When Pd4Ag2ZnHg (Pmmm) (3:3 superlattice) is calculated with r2SCAN, the mean Hg–neighbor distance (8 nearest neighbors) is 2.783 angstrom.